La4N2Se3 [C2/c], N self-interstitial (N(i))
functional: hybrid DFT (HSE06)
remark: further charges may be stable
transition level above valence band (+3/+1): 0.94 eV
transition level below conduction band (+3/+1): 1.45 eV
transition level above valence band (+1/-1): 1.45 eV
transition level below conduction band (+1/-1): 0.94 eV
transition level above valence band (-1/-3): 2.21 eV
transition level below conduction band (-1/-3): 0.18 eV

CuPt-ordered GaAlAs2, As self-interstitial (As(i))
functional: r2SCAN with HSE06 band edges
remark: further charges may be stable
transition level above valence band (+3/+1): 0.08 eV
transition level below conduction band (+3/+1): 1.63 eV
transition level above valence band (0/-1): 0.83 eV
transition level below conduction band (0/-1): 0.88 eV

orthorhombic MgGeN2 [Pna2_1], N-on-Ge antisite (N(Ge))
functional: r2SCAN with HSE06 band edges
transition level above valence band (+1/0): 1.82 eV
transition level below conduction band (+1/0): 2.32 eV
transition level above valence band (0/-1): 3.00 eV
transition level below conduction band (0/-1): 1.14 eV

Ag3AuSeS [I2_13], H interstitial (H(i))
functional: r2SCAN with HSE06 band edges
transition level above valence band (+1/0): 1.00 eV
transition level below conduction band (+1/0): 0.01 eV

PbTeO3 [P41], Te vacancy
functional: r2SCAN with HSE06 band edges
remark: further charges may be stable
transition level above valence band (+1/0): 1.57 eV
transition level below conduction band (+1/0): 2.25 eV
transition level above valence band (0/-2): 1.65 eV
transition level below conduction band (0/-2): 2.18 eV
transition level above valence band (-2/-4): 2.08 eV
transition level below conduction band (-2/-4): 1.74 eV

Sc2W3O12 [Pbcn], Zr on Sc's site
functional: hybrid DFT (HSE06)
remark: further charges may be stable
transition level above valence band (+1/0): 5.12 eV
transition level below conduction band (+1/0): 0.63 eV

BeGeN2 [Pna2_1], Be-on-Ge antisite (Be(Ge))
functional: DD-RSH-CAM
remark: further charges may be stable
transition level above valence band (-1/-2): 1.95 eV
transition level below conduction band (-1/-2): 3.72 eV

YAgTe2 [P-42_1m], Te-site vacancy (V(Te))
functional: hybrid DFT (HSE06)
transition level above valence band (+2/0): 0.70 eV
transition level below conduction band (+2/0): 0.75 eV